Q: What does DFT-PBEsol give for NaLi3Sr2Te4 (space group Cm, #8)?
A: The lowest zone-center optical phonon frequency (negative if imaginary) is 49.05 cm⁻¹, the mean electronic dielectric constant ε∞ is 5.472 and the isotropically averaged refractive index n(λ → ∞) is 2.339.

Q: What does DFT-PBEsol give for Zr4CuZn (space group P4/mmm, #123)?
A: The density of states within about 0.2 eV of the Fermi energy is 0.907 states/eV per atom, the modulus of rigidity (Hill average) is 38.94 GPa, the E_Hill is 104.8 GPa, the elastic tensor component C11 is 164.0 GPa, the elastic tensor component C12 is 72.27 GPa and the elastic tensor component C13 is 103.2 GPa.

Task: estimate the MACE-MPA-0 (machine-learned potential) result for LiCaCoH6 (space group F-43m, #216).
Answer: modulus of rigidity (Hill average) 28.68 GPa, E_Hill 72.55 GPa, elastic tensor component C11 99.43 GPa, elastic tensor component C12 27.45 GPa, elastic tensor component C44 24.62 GPa and Hill-averaged Poisson ratio 0.265

Task: estimate the DFT (LDA) result for Ag2ZnSn (space group I-4m2).
Answer: density of states within about 0.2 eV of the Fermi energy 0.344 states/eV per atom and ⟨vF⟩ 10.09 10⁵ m/s

Task: estimate the DFT (r2SCAN) result for Y2Se2Te (space group Immm, #71).
Answer: atomic volume 32.2 Å^3/atom

Q: What does SevenNet-0 (machine-learned potential) give for CuSc2O (space group R3m, #160) (-1.5% isotropic strain within the (0001) plane)?
A: The atomic volume is 13.7 Å^3/atom.

Task: estimate the vdW-DF3-opt2 result for NaZn2AlS4 (space group I-42m, #121).
Answer: atomic volume 21.1 Å^3/atom

Task: estimate the DFT (r2SCAN) result for Au2Pd2SnSb (space group R3m, #160).
Answer: atomic volume 21.0 Å^3/atom